Calculated properties

AgCu2PS4 [Pmn21] by HSE06 → computed minimum direct energy gap 2.60 eV, computed band gap including spin-orbit coupling 2.43 eV